Computed values

CsNbN$_{2}$ (cesium niobium nitride) in Fd-3m; DFT (PBEsol); theoretical lowest direct bandgap 1.693 eV
Pb4SrTe5 in R-3m, -1.6% biaxial strain in the (0001) plane; SCAN; theoretical lowest direct bandgap 1.216 eV
BaBiCuTe$_{3}$ (barium bismuth copper telluride) in Cmcm; HSE06 hybrid DFT; theoretical bandgap energy 1.47 eV
MnFe5GeGa in Amm2, +1.5% uniaxial strain along [010], other dimensions held; MACE-MPA-0 (machine-learned potential); E$_{strain}$ 1.908 meV per atom; uniaxial stress (+ tensile, − compressive) 3.238 GPa
Fe$_{2}$V$_{2}$O$_{7}$ (iron vanadium oxide) in C2/c; HSE06 hybrid DFT; largest local spin magnetic moment μ$_{spin}$ 3.403 μ_B
intermetallic LaFe$_{2}$Ga in P6$_{3}$/mmc; optPBE-vdW (remark: doubtful); cell volume per atom 19.4 Å³/atom
PtSiGe in P42/mmc; DFT (PBEsol); cell volume per atom 17.0 Å³/atom
Rh$_{4}$Zn$_{3}$Sb (rhodium zinc antimonide) in I4/mmm; optB88-vdW; theoretical bandgap energy 0.00 eV